First-principles data

Calculations on the oxidation of Si(GeH3)(SiH3)(OH)–GeH3 (SiGe model cluster) at the Si–Ge bond by CH3COOOH(aq) (multistep oxidation in 1 M etchant with 3 extra explicit solvent waters) with r2SCAN-D4/SMD//B3LYP-D4 (remark: this method missed its lab check; the change with temperature is unreliable; ωB97M-V's barriers for Ge and SiGe are far above those from measured etch rates) yield a lg(k/s⁻¹) per bond from Eyring theory at 80 °C and c(etchant) = 1 mol/L of 1.7. Calculations on the Si–Si bond-breaking reaction of HF2⁻ with SiH3-SiH3, a cluster model for silicon, in water (4 extra explicit H2O, [etchant] = 1 M, associative pathway) with LC-ωPBE-D3(BJ)/SMD//B3LYP-D4 (remark: this method missed its lab check; the change with temperature is unreliable) yield a lg(k/s⁻¹) per bond from Eyring theory at 80 °C and c(etchant) = 1 mol/L of -4.8. Calculations on the aqueous cleavage of the Si-O bond of Si(OH)3-OAs(OH)2 (a cluster model of arsenic-doped oxide) by HO2⁻ (keeping its O-O bond) (3 extra explicit H2O, [etchant] = 1 M, associative pathway) with LC-ωPBE-D3(BJ)/SMD//B3LYP-D4 (remark: this method missed its lab check; the change with temperature is unreliable) yield a lg(k/s⁻¹) per bond from Eyring theory at 80 °C and c(etchant) = 1 mol/L of 6.6. With LC-ωPBE-D3(BJ)/SMD//B3LYP-D4, we obtain for the aqueous-phase hydrolysis of the W-O linkage by H3O⁺ in the WO2(OH)-OWO2OH cluster representing WO3 (6 additional explicit water molecules, 1 M etchant, hydrolysis) (remark: this method missed its lab check; the change with temperature is unreliable; the metal has fewer neighbors than in many solids, so may react far more easily than its film; the metal may hold too few waters; ωB97M-V's barriers on metals are below measured ones; forms with a further bridge, which can be much lower, were left out) a lg(k/s⁻¹) per bond from Eyring theory at 80 °C and c(etchant) = 1 mol/L of 5.1 and a lg(k/s⁻¹) per bond from Eyring theory at 160 °C and c(etchant) = 1 mol/L of 6.5. With LC-ωPBE-D3(BJ)/SMD//B3LYP-D4, we obtain for the aqueous oxidation of the Si-B bond of SiH2(OH)-BH3⁻ (a cluster model of boron-doped silicon) by H2O2 with HF (3 further explicit waters, etchant at 1 mol/L, its parts already together, one-step oxidation) (remark: this method missed its lab check; the change with temperature is unreliable; another of the molecules may react from a side branch more easily; B3LYP-D4 and ωB97M-V disagree, so the saddle may be misplaced) a decadic logarithm of the Eyring–Polanyi rate per bond in s⁻¹ at 80 °C with the pre-formed etchant complex at 1 mol dm⁻³ of -12.3. With DLPNO-CCSD(T)/CBS//B3LYP-D4 plus ωB97M-V/SMD solvation, we obtain for Ge–Si bond oxidation in GeH2F-SiH3 (SiGe cluster model) by aqueous H2O2 (multistep oxidation in 1 M etchant with 3 extra explicit solvent waters) (remark: this method missed its lab check; the change with temperature is unreliable; ωB97M-V's barriers for Ge and SiGe are far above those from measured etch rates) a lg(k/s⁻¹) per bond from Eyring theory at 80 °C and c(etchant) = 1 mol/L of -5.7. With r2SCAN-D4/SMD//B3LYP-D4, we obtain for the aqueous reaction of HF with Si(OH)3–NH2 (a molecular model of silicon nitride) to cleave the Si–N linkage (no extra explicit H2O, [etchant] = 1 M, associative mechanism) (remark: this method missed its lab check; the change with temperature is unreliable; ωB97M-V's Si-N barriers are far below those from measured etch rates) a lg(k/s⁻¹) per bond from Eyring theory at 80 °C and c(etchant) = 1 mol/L of 9.7. With ωB97M-V/C-PCM//B3LYP-D4, we obtain for aqueous Si–N cleavage in a silicon nitride cluster model (ring SiF2NH(SiH2NH)3, site SiF2-NH, etching species OH⁻) (3 extra explicit H2O, [etchant] = 1 M, associative pathway) (remark: this method missed its lab check; the change with temperature is unreliable; ωB97M-V's Si-N barriers are far below those from measured etch rates) a lg(k/s⁻¹) per bond from Eyring theory at 80 °C and c(etchant) = 1 mol/L of 4.0. With LC-ωPBE-D3(BJ)/SMD//B3LYP-D4, we obtain for the breaking of the Si-O bond in a cluster model of SiO2, Si(OH)2F-OSi(OH)3, on reaction with H3PO4 in the aqueous phase (1 additional explicit water molecule(s), etchant 1 mol/L, associative pathway) (remark: this method missed its lab check; the change with temperature is unreliable) a lg(k/s⁻¹) per bond from Eyring theory at 80 °C and c(etchant) = 1 mol/L of 3.2 and a lg(k/s⁻¹) per bond from Eyring theory at 160 °C and c(etchant) = 1 mol/L of 3.0. Calculations on the Si–Si bond-breaking reaction between water and Si(OH)3-Si(SiH3)(GeH3)2 (a cluster representing SiGe) under aqueous conditions (3 additional explicit water molecules, pure water, associative mechanism) with ωB97M-V/C-PCM//B3LYP-D4 (remark: this method missed its lab check; the change with temperature is unreliable) yield a base-10 logarithm of the per-bond Eyring rate (s⁻¹) in neat water at 80 °C of -1.5 and a base-10 logarithm of the per-bond Eyring rate (s⁻¹) in neat water at 160 °C of -0.6. Calculations on rupture of the Si–Ge linkage of Si(GeH3)(OH)2-GeH3 (a molecular model of SiGe) on attack by HF together with HCl in water (1 M pre-complexed etchant, +3 explicit H2O, associative route) with ωB97M-V/C-PCM//B3LYP-D4 (remark: this method missed its lab check; ωB97M-V's barriers for Ge and SiGe are far above those from measured etch rates) yield a decadic logarithm of the Eyring–Polanyi rate per bond in s⁻¹ at 25 °C with the pre-formed etchant complex at 1 mol dm⁻³ of -2.2. Calculations on the breaking of the Sc-O bond in a cluster model of Sc2O3, ScF2(H2O)-OSc(OH)2(H2O), on reaction with HF in the aqueous phase (extra explicit waters: 3, etchant: 1 M, path: new group binds to the metal first) with ωB97M-V/SMD//B3LYP-D4 (remark: this method missed its lab check; the metal has fewer neighbors than in many solids, so may react far more easily than its film; the metal may hold too few waters; ωB97M-V's barriers on metals are below measured ones; forms with a further bridge, which can be much lower, were left out) yield a lg(k/s⁻¹) per bond from Eyring theory at 25 °C and c(etchant) = 1 mol/L of 4.3. With PBE0-D3(BJ)/SMD//B3LYP-D4, we obtain for the wet-etch step in which aqueous H3O⁺ breaks the Si-Br bond of Si(SiH3)3-Br (a model cluster for silicon previously etched with a halogen) by acid hydrolysis (6 extra explicit H2O, [etchant] = 1 M, associative pathway) (remark: this method missed its lab check; the change with temperature is unreliable; probably too high, as the hydronium must stay beside the bond) a lg(k/s⁻¹) per bond from Eyring theory at 80 °C and c(etchant) = 1 mol/L of 5.2 and a lg(k/s⁻¹) per bond from Eyring theory at 160 °C and c(etchant) = 1 mol/L of 4.7. With r2SCAN-D4/SMD//B3LYP-D4, we obtain for the aqueous-phase reaction in which H2O2 oxidizes the Ge-H bond of a Ge(GeH3)(SiH3)2-H cluster used to model SiGe (+3 explicit H2O, 1 M etchant, 1-step oxidation) (remark: this method missed its lab check; the change with temperature is unreliable; B3LYP-D4 and ωB97M-V disagree, so the saddle may be misplaced; ωB97M-V's barriers for Ge and SiGe are far above those from measured etch rates) a lg(k/s⁻¹) per bond from Eyring theory at 80 °C and c(etchant) = 1 mol/L of -1.2. With LC-ωPBE-D3(BJ)/SMD//B3LYP-D4, we obtain for the breaking of the Si-Ge bond in a cluster model of SiGe, SiH2(GeH3)-GeH3, on reaction with HF in the aqueous phase (6 extra explicit H2O, [etchant] = 1 M, associative pathway) (remark: this method missed its lab check; the change with temperature is unreliable; rough, as its top isn't a saddle; ωB97M-V's barriers for Ge and SiGe are far above those from measured etch rates) a lg(k/s⁻¹) per bond from Eyring theory at 80 °C and c(etchant) = 1 mol/L of -4.9. With ωB97M-V/C-PCM//B3LYP-D4, we obtain for the oxidation of the Si-Si linkage in Si(SiH3)(OH)2-SiH3 (a molecular model of silicon) in aqueous media with Br2 as the oxidant (+3 explicit H2O, 1 M etchant, 1-step oxidation) (remark: this method missed its lab check; the change with temperature is unreliable) a lg(k/s⁻¹) per bond from Eyring theory at 80 °C and c(etchant) = 1 mol/L of 0.8. With ωB97M-V/C-PCM//B3LYP-D4, we obtain for H3PO4-induced Si–C bond scission in Si(OSiH3)(OH)2–CH3 (low-k OSG cluster model) in water (extra explicit H2O: 3, etchant: 1 mol/L, pathway: direct, no adduct) (remark: this method missed its lab check; the change with temperature is unreliable; a lower path may exist) a lg(k/s⁻¹) per bond from Eyring theory at 80 °C and c(etchant) = 1 mol/L of -15.9 and a lg(k/s⁻¹) per bond from Eyring theory at 160 °C and c(etchant) = 1 mol/L of -12.6. Calculations on aqueous-phase scission of the vanadium–oxygen bond in VO(OH)2-OVO(OH)2 (a molecular model for V2O5) by H2O2 (whose oxygen–oxygen bond stays intact) (extra explicit waters: 3, etchant: 1 M, path: new group binds to the metal first) with LC-ωPBE-D3(BJ)/SMD//B3LYP-D4 (remark: this method missed its lab check; the change with temperature is unreliable; the metal has fewer neighbors than in many solids, so may react far more easily than its film; the metal may hold too few waters; ωB97M-V's barriers on metals are below measured ones; forms with a further bridge, which can be much lower, were left out) yield a lg(k/s⁻¹) per bond from Eyring theory at 80 °C and c(etchant) = 1 mol/L of 4.8. Calculations on HO2⁻ cleavage of the Si–N bond in Si(NH2)(OH)2–N(SiH3)2 (Si3N4 cluster model) in aqueous solution, without O–O bond scission (3 extra explicit H2O, [etchant] = 1 M, associative pathway) with LC-ωPBE-D3(BJ)/SMD//B3LYP-D4 (remark: this method missed its lab check; the change with temperature is unreliable; ωB97M-V's Si-N barriers are far below those from measured etch rates) yield a lg(k/s⁻¹) per bond from Eyring theory at 80 °C and c(etchant) = 1 mol/L of 4.2. Calculations on the aqueous oxidation of the Ge-Ge bond of GeH(GeH3)2-GeH3 (a cluster model of germanium) by ClO⁻ (3 further explicit waters, etchant at 1 mol/L, one-step oxidation) with PBE0-D3(BJ)/SMD//B3LYP-D4 (remark: this method missed its lab check; the change with temperature is unreliable; only the oxidant's O transfer was searched, and its Cl transfer may be much faster; ωB97M-V's barriers for Ge and SiGe are far above those from measured etch rates) yield a lg(k/s⁻¹) per bond from Eyring theory at 80 °C and c(etchant) = 1 mol/L of -5.0. Calculations on the aqueous cleavage of the W-N bond of WO2(OH)-NHWO2OH (a cluster model of the oxidised surface of a nitride of W) by acid hydrolysis with H3O⁺ (3 further explicit waters, etchant at 1 mol/L, hydrolysis) with PBE0-D3(BJ)/SMD//B3LYP-D4 (remark: this method missed its lab check; the change with temperature is unreliable; the metal has fewer neighbors than in many solids, so may react far more easily than its film; the metal may hold too few waters; ωB97M-V's barriers on metals are below measured ones; forms with a further bridge, which can be much lower, were left out) yield a lg(k/s⁻¹) per bond from Eyring theory at 80 °C and c(etchant) = 1 mol/L of 7.2 and a lg(k/s⁻¹) per bond from Eyring theory at 160 °C and c(etchant) = 1 mol/L of 7.4. With LC-ωPBE-D3(BJ)/SMD//B3LYP-D4, we obtain for aqueous cleavage of the Ge-O bond in Ge(GeH3)2(OH)-OGeH3 (cluster model of germanium's native oxide) by HF (3 extra explicit H2O, [etchant] = 1 M, associative pathway) (remark: this method missed its lab check; the change with temperature is unreliable) a lg(k/s⁻¹) per bond from Eyring theory at 80 °C and c(etchant) = 1 mol/L of 3.7. With ωB97M-V/C-PCM//B3LYP-D4, we obtain for the H3PO4-promoted aqueous hydrolysis of the B–O bond in the borosilicate glass model cluster B(OH)F–OSi(OH)3 (3 extra explicit H2O, [etchant] = 1 M, associative pathway) (remark: this method missed its lab check; the change with temperature is unreliable; rough, as its top isn't a saddle) a lg(k/s⁻¹) per bond from Eyring theory at 80 °C and c(etchant) = 1 mol/L of 4.1 and a lg(k/s⁻¹) per bond from Eyring theory at 160 °C and c(etchant) = 1 mol/L of 3.5. With DLPNO-CCSD(T)/CBS//B3LYP-D4 plus ωB97M-V/SMD solvation, we obtain for the rupture of the Si–N linkage upon HF2⁻ attack on Si(OH)3–NHSiH3 (a molecular model of silicon nitride) in aqueous media (2 extra explicit H2O, [etchant] = 1 M, associative pathway) (remark: this method missed its lab check; the change with temperature is unreliable; ωB97M-V's Si-N barriers are far below those from measured etch rates) a lg(k/s⁻¹) per bond from Eyring theory at 80 °C and c(etchant) = 1 mol/L of 2.3. Calculations on the cleavage of the W–O bond by aqueous F⁻ in the WO2(OH)-OWO2OH cluster model of WO3 (extra explicit waters: 3, etchant: 1 M, path: new group binds to the metal first) with DLPNO-CCSD(T)/CBS//B3LYP-D4 plus ωB97M-V/SMD solvation (remark: this method missed its lab check; the change with temperature is unreliable; rough, as its top isn't a saddle; the metal has fewer neighbors than in many solids, so may react far more easily than its film; the metal may hold too few waters; ωB97M-V's barriers on metals are below measured ones; forms with a further bridge, which can be much lower, were left out) yield a lg(k/s⁻¹) per bond from Eyring theory at 80 °C and c(etchant) = 1 mol/L of 5.8. Calculations on aqueous germanium–germanium bond oxidation in the Ge(OH)F2–GeH3 cluster model of Ge with peracetic acid as the oxidant (multistep oxidation in 1 M etchant with 3 extra explicit solvent waters) with r2SCAN-D4/SMD//B3LYP-D4 (remark: this method missed its lab check; the change with temperature is unreliable; B3LYP-D4 and ωB97M-V disagree, so the saddle may be misplaced; ωB97M-V's barriers for Ge and SiGe are far above those from measured etch rates) yield a lg(k/s⁻¹) per bond from Eyring theory at 80 °C and c(etchant) = 1 mol/L of 3.1. Calculations on the oxidation of GeH(SiH3)2–SiH3 (SiGe model cluster) at the Ge–Si bond by CH3COOOH(aq) (+3 explicit H2O, 1 M etchant, 1-step oxidation) with PBE0-D3(BJ)/SMD//B3LYP-D4 (remark: this method missed its lab check; ωB97M-V's barriers for Ge and SiGe are far above those from measured etch rates) yield a lg(k/s⁻¹) per bond from Eyring theory at 25 °C and c(etchant) = 1 mol/L of -3.5. Calculations on aqueous-phase Br2 oxidation of the Si-H bond, with Si(OSiH3)3-H as a cluster model of the native oxide of silicon (+3 explicit H2O, 1 M etchant, 1-step oxidation) with PBE0-D3(BJ)/SMD//B3LYP-D4 (remark: this method missed its lab check; the change with temperature is unreliable) yield a lg(k/s⁻¹) per bond from Eyring theory at 80 °C and c(etchant) = 1 mol/L of 2.4. Calculations on Sn-N bond breaking by aqueous HCl etchant on surface-oxidized Sn nitride (surface cluster model SnF3-NHSn(OH)3) (1 M pre-complexed etchant, +3 explicit H2O, new metal-ligand bond forms first) with ωB97M-V/C-PCM//B3LYP-D4 (remark: this method missed its lab check; the change with temperature is unreliable; rough, as its top isn't a saddle; the metal has fewer neighbors than in many solids, so may react far more easily than its film; the metal may hold too few waters; ωB97M-V's barriers on metals are below measured ones; forms with a further bridge, which can be much lower, were left out) yield a decadic logarithm of the Eyring–Polanyi rate per bond in s⁻¹ at 80 °C with the pre-formed etchant complex at 1 mol dm⁻³ of -2.4. Calculations on the aqueous oxidation of the Si-Si bond of SiH(SiH3)(OH)-SiH3 (a cluster model of silicon) by ClO⁻ (3 further explicit waters, etchant at 1 mol/L, one-step oxidation) with r2SCAN-D4/SMD//B3LYP-D4 (remark: this method missed its lab check; the change with temperature is unreliable; only the oxidant's O transfer was searched, and its Cl transfer may be much faster) yield a lg(k/s⁻¹) per bond from Eyring theory at 80 °C and c(etchant) = 1 mol/L of 6.0. Calculations on the aqueous oxidation of the Si-C bond of Si(OH)F2-CH3 (a cluster model of a low-k organosilicate) by HO2⁻ (3 further explicit waters, etchant at 1 mol/L, multistep oxidation) with LC-ωPBE-D3(BJ)/SMD//B3LYP-D4 (remark: this method missed its lab check; the change with temperature is unreliable) yield a lg(k/s⁻¹) per bond from Eyring theory at 80 °C and c(etchant) = 1 mol/L of -8.5. With PBE0-D3(BJ)/SMD//B3LYP-D4, we obtain for Si–O bond cleavage in Si(OH)F2-OH by H3PO4 with H3O⁺ in aqueous solution (1 M pre-complexed etchant, +3 explicit H2O, associative route) (remark: this method missed its lab check; the change with temperature is unreliable) a decadic logarithm of the Eyring–Polanyi rate per bond in s⁻¹ at 80 °C with the pre-formed etchant complex at 1 mol dm⁻³ of 4.4 and a decadic logarithm of the Eyring–Polanyi rate per bond in s⁻¹ at 160 °C with the pre-formed etchant complex at 1 mol dm⁻³ of 4.2.